Calculations on Al<sub>3</sub>Fe<sub>5</sub>Mn in #42 with DFT-PBEsol (remark: doubtful: the cell and its end members may not have kept one structure) yield a Mn<sub>2</sub>Al–Fe<sub>2</sub>Al mixing energy (I4/mmm endmembers as reference) of 1.600 meV per atom.
Calculations on AuI<sub>4</sub>Rb<sub>5</sub> in #139 (+1% biaxial strain parallel to (001)) with mBJ yield a calculated band gap E<sub>g</sub> of 3.52 eV.
Calculations on GePb<sub>5</sub>Te<sub>6</sub> in #12 with DFT-HSE06 (remark: doubtful) yield a hole effective mass m<sub>h</sub>* harmonically averaged over directions of 0.119 m₀.
Calculations on Ag<sub>2</sub>KO<sub>4</sub>Rb in #38 (at p = 10 GPa) with DFT-PBEsol (remark: without LO-TO splitting) yield a highest optical phonon frequency at Γ of 632 1/cm.